Task: estimate the r2SCAN result for orthorhombic Ru3Sr5H16 (Imm2).
Answer: net spin moment 0.00 μB per atom

Task: estimate the HSE06 result for rhombohedral Ba2TeS (R-3m).
Answer: computed minimum direct energy gap 2.72 eV, computed Eg^SOC 2.10 eV, volumetric mass density 4.75 g/cm3 and energy above the convex hull of competing phases 32 meV atom⁻¹

Q: What does r2SCAN+U give for orthorhombic FeY2SbO7 (Imma)?
A: The modulus of rigidity (G) is 103 GPa and the elastic modulus (E) is 260 GPa.

Task: estimate the r2SCAN result for trigonal Al4Cd2V8Ti2C5 (P-3m1).
Answer: bulk modulus B0 160 GPa